Computed values

| crystal | system | functional | average distance from each atom to its closest neighbor [Å] | minimum first-shell distance around Hf [Å] | maximum distance from Hf to its first-shell neighbors [Å] |
|---|---|---|---|---|---|
| kappa-phase Hf9W4S | +2% biaxial strain in the (0001) plane, other dimensions held | PBEsol | 2.742 | 2.682 | 3.286 |